First-principles data

## Al4AuAg3 (space group I4mm)
optB88-vdW results
remark: doubtful: it includes the strain energy of another functional's geometry
alloy formation enthalpy from the P4/nmm parent compounds AuAl and AgAl: 8.691 meV per atom